{"formula": "Ba2AlNbO6", "sg": "P4/mmm", "xc": "MACE-MPA-0 (machine-learned potential)", "energy of formation [eV/atom]": -2.96}
{"formula": "MgPbF₆", "sg": "R-3", "xc": "PBEsol+D3", "energy of formation [eV/atom]": -2.60}
{"formula": "In2Ga2P3Bi", "sg": "Cmm2", "xc": "r2SCAN+rVV10", "energy of formation [eV/atom]": -0.22}
{"formula": "CuPt₃Al₈", "sg": "Pm-3m", "xc": "r2SCAN+rVV10", "energy of formation [eV/atom]": -0.74}
{"formula": "Mg₂NiAu", "sg": "Fm-3m", "xc": "vdW-DF-C09", "energy of formation [eV/atom]": -0.33}
{"formula": "Ru₄CuAl₅", "sg": "P4/mmm", "xc": "TPSS", "remark": "doubtful: it includes the strain energy of another functional's geometry", "energy of formation [eV/atom]": -0.60}
{"formula": "AgSbSe", "sg": "Pmn21", "xc": "DFT-LDA", "energy of formation [eV/atom]": -0.03}
{"formula": "Ca₂Sc₂O₅", "sg": "P4/mmm", "xc": "DFT (r2SCAN)", "energy of formation [eV/atom]": -3.36}
{"formula": "SbAuNiSn", "sg": "P3m1", "xc": "MACE-MPA-0 (machine-learned potential)", "energy of formation [eV/atom]": -0.21}
{"formula": "BaWF6", "sg": "Fm-3m", "xc": "PET-MAD-S 1.6 (machine-learned potential)", "energy of formation [eV/atom]": -3.11}
{"formula": "TaSn₃S₅Se₃", "sg": "Pm", "xc": "optB88-vdW", "energy of formation [eV/atom]": -0.57}
{"formula": "MgGeP₂O₈", "sg": "C2/m", "xc": "SevenNet-0 (machine-learned potential)", "energy of formation [eV/atom]": -2.21}
{"formula": "Al5As4Sb", "sg": "Imm2", "xc": "hybrid DFT (HSE06)", "remark": "doubtful: it includes the strain energy of another functional's geometry", "energy of formation [eV/atom]": -0.55}
{"formula": "CsRb2Au3", "sg": "P4/mmm", "xc": "DFT-LDA", "remark": "doubtful: it includes the strain energy of another functional's geometry", "energy of formation [eV/atom]": -0.13}
{"formula": "Sc₂CoAl₈", "sg": "P4/mmm", "xc": "DFT-LDA", "energy of formation [eV/atom]": -0.53}
{"formula": "Au₂GeSe₂Te", "sg": "Imm2", "xc": "DFT-LDA", "energy of formation [eV/atom]": 0.01}
{"formula": "Rb₃AuSeS", "sg": "R3c", "xc": "DFT (r2SCAN)", "energy of formation [eV/atom]": -1.12}
{"formula": "ScHfZr₂", "sg": "P4/mmm", "xc": "PBEsol+SOC", "energy of formation [eV/atom]": 0.03}
{"formula": "Ca₃Zn₃S₄Te₂", "sg": "P3m1", "xc": "TPSS", "remark": "doubtful: it includes the strain energy of another functional's geometry", "energy of formation [eV/atom]": -1.02}
{"formula": "LaPd₂Ga", "sg": "R-3m", "xc": "DFT (PBEsol)", "energy of formation [eV/atom]": -0.82}
{"formula": "V4NiGaC2", "sg": "P-6m2", "xc": "DFT-LDA", "energy of formation [eV/atom]": -0.48}
{"formula": "AgSc₂AsSe₂", "sg": "I-4m2", "xc": "PET-OMat-S (machine-learned potential)", "energy of formation [eV/atom]": -0.94}
{"formula": "SnGeSi₂O₈", "sg": "Immm", "xc": "MS0", "energy of formation [eV/atom]": -2.20}
{"formula": "Ta2V3C2N3", "sg": "P3m1", "xc": "hybrid DFT (HSE06)", "remark": "doubtful: it includes the strain energy of another functional's geometry", "energy of formation [eV/atom]": -0.80}